DFT results

1. Ti(N(CH3)2)3Cp adsorbed on Si/Ti-terminated C54-TiSi2(131) (axes a < b < c): rev-vdW-DF2 (remark: this method missed its lab check on binding energies; some starts fell apart, so it may be short-lived) harmonic Gibbs free energy of adsorption at 10 Pa and 200 °C -0.51 eV, harmonic Gibbs free energy of adsorption at 10 Pa and 300 °C -0.19 eV, harmonic Gibbs free energy of adsorption at 10 Pa and 400 °C 0.13 eV
2. Ta at the coincidence interface of Mo(110) with Ru(0001), most stable site, one solute atom per 1.05 nm², matched at 15:16 surface cells, rotated by 24.7°, Ru strained by 3% and 0.9%: r²SCAN (remark: an idealized interface, with no sites tried inside the Ru) minimum Ta-Ru distance from the solute 2.59 Å, minimum Ta-Mo distance from the solute 2.74 Å, Bader charge of solute Ta 0.86 e, Voronoi cell volume of the Ta solute 16.2 Å³